According to optB88-vdW, W_Mo (next to 4 Mo, 1 Ta and 3 Ti) in Ti3TaMo8 (Immm, orthorhombic) (1 in every 24 substituted) has an electronic DOS in a window of about ±0.4 eV centered on the Fermi energy of 0.753 states/eV per atom.

At the r²SCAN+rVV10 level, Hf4Ni3P8 (P-4m2) shows an electronic DOS in a window of about ±0.4 eV centered on the Fermi energy of 0.388 states/eV per atom.

According to DFT-LDA, CaMg8Y3 (P3m1) has an electronic DOS in a window of about ±0.4 eV centered on the Fermi energy of 1.020 states/eV per atom.

At the SCAN+rVV10 level, In4GaAs2N3 (C2/m, monoclinic) shows an electronic DOS in a window of about ±0.4 eV centered on the Fermi energy of 0.198 states/eV per atom.

At the DFT (PBEsol) level, Si_Ga in Y2IrGa3 (P63/mmc, hexagonal) (1 in every 18 substituted) shows an electronic DOS in a window of about ±0.4 eV centered on the Fermi energy of 0.615 states/eV per atom.

According to hybrid DFT (HSE06), Ni_Ir in SrRu2IrGa4 (R-3m, rhombohedral) (1 in every 4 substituted) has an electronic DOS in a window of about ±0.4 eV centered on the Fermi energy of 0.382 states/eV per atom.

At the BLYP level, Mn3Cu3Se8 (R-3m, rhombohedral) shows an electronic DOS in a window of about ±0.4 eV centered on the Fermi energy of 0.557 states/eV per atom, a near-E_F spin polarization of 22.34 % and a maximum spin magnetic moment on a single atom of 3.319 μB.

According to r²SCAN-L, V_Ba^{0} (6-fold site) in Ba2SrCr2O8 (R3m, rhombohedral) (26-atom host supercell) has an electronic DOS in a window of about ±0.4 eV centered on the Fermi energy of 0.322 states/eV per atom, a near-E_F spin polarization of 69.34 %, a net spin magnetisation per cell of 2 μB and a maximum spin magnetic moment on a single atom of 0.876 μB.

According to DFT (r2SCAN), YRuGa (P-6m2, hexagonal) has an electronic DOS in a window of about ±0.4 eV centered on the Fermi energy of 0.610 states/eV per atom.

At the hybrid DFT (HSE06) level, ZrHg (P4/mmm, tetragonal) shows an electronic DOS in a window of about ±0.4 eV centered on the Fermi energy of 0.775 states/eV per atom.

According to hybrid DFT (HSE06), Au_Cu in BaCu2Al3 (Cmcm, orthorhombic) (1 in every 8 substituted) has an electronic DOS in a window of about ±0.4 eV centered on the Fermi energy of 0.218 states/eV per atom.

According to DFT (PBEsol), TiRu5Al4 (P4/mmm, tetragonal) has an electronic DOS in a window of about ±0.4 eV centered on the Fermi energy of 0.670 states/eV per atom.

At the DFT (r2SCAN) level, Sn_V in B2 VRu (Pm-3m, cubic) (1 in every 16 substituted) shows an electronic DOS in a window of about ±0.4 eV centered on the Fermi energy of 1.426 states/eV per atom.

According to DFT (PBEsol), Ti6C5O (C2/m, monoclinic) has an electronic DOS in a window of about ±0.4 eV centered on the Fermi energy of 0.275 states/eV per atom.

According to DFT (r2SCAN), a neutral Sc-on-Co antisite in Sc5Co2Ag (Fmmm) (32-atom cell) has an electronic DOS in a window of about ±0.4 eV centered on the Fermi energy of 1.024 states/eV per atom.

According to vdW-DF2, V_As^{0} (site 2 of 2) in Sn4As3S (Cmmm, orthorhombic) (32-atom host supercell) has an electronic DOS in a window of about ±0.4 eV centered on the Fermi energy of 0.398 states/eV per atom.

At the DFT (r2SCAN) level, Nb9Pd26Au (I4/mmm, tetragonal) shows an electronic DOS in a window of about ±0.4 eV centered on the Fermi energy of 0.483 states/eV per atom.

According to DFT (r2SCAN), V_La^{0} (next to 1 Ir) in La5IrGa2 (Pbam, orthorhombic) (32-atom host supercell) has an electronic DOS in a window of about ±0.4 eV centered on the Fermi energy of 0.942 states/eV per atom.

According to hybrid DFT (HSE06), Ga_Sn in Ca3Pd4Sn2 (C2/m, monoclinic) (1 in every 8 substituted) has an electronic DOS in a window of about ±0.4 eV centered on the Fermi energy of 0.356 states/eV per atom.

According to rSCAN, Sc2Fe4SiGeC2 (Amm2, orthorhombic) has an electronic DOS in a window of about ±0.4 eV centered on the Fermi energy of 0.815 states/eV per atom.

At the LAK level, Sc2SbS (R3m, rhombohedral) shows an electronic DOS in a window of about ±0.4 eV centered on the Fermi energy of 0.553 states/eV per atom.

According to DFT (PBEsol), Al_Ge (site 9 of 11) in SnGe11 (P1, triclinic) (1 in every 33 substituted) has an electronic DOS in a window of about ±0.4 eV centered on the Fermi energy of 0.128 states/eV per atom.

At the hybrid DFT (HSE06) level, MgNi4Al8 (C2/m, monoclinic) shows an electronic DOS in a window of about ±0.4 eV centered on the Fermi energy of 0.254 states/eV per atom.

At the DFT (PBEsol) level, Li_Pb^{0} (site 1 of 2) in LiFePb2O6 (R3, rhombohedral) (40-atom host supercell) shows an electronic DOS in a window of about ±0.4 eV centered on the Fermi energy of 0.271 states/eV per atom, a near-E_F spin polarization of -73.87 %, a net spin magnetisation per cell of 7.47 μB and a maximum spin magnetic moment on a single atom of 1.704 μB.